Calculated properties

Crystal & Space group & System & Theory & Result \\
\hline
AlAuTa & P4/nmm & - & BLYP & DOS within ~0.2 eV of E_F 0.495 states/eV per atom \\
Ga3InAu4Hf4 & P-43m & at 1 gigapascals & PET-OMAD-S (machine-learned potential) & lowest zone-center optical phonon frequency (negative if imaginary) 81.36 cm⁻¹ \\
Cd3BeSe2Te2 & Fmm2 & - & r2SCAN & V/N 28.4 Å3/atom \\
CuAu-ordered AlCuSe2 & - & under uniaxial strain of -0.8% in the [110] direction & HSE06+D3 & mean strain normal to the load axis 0.323 % \\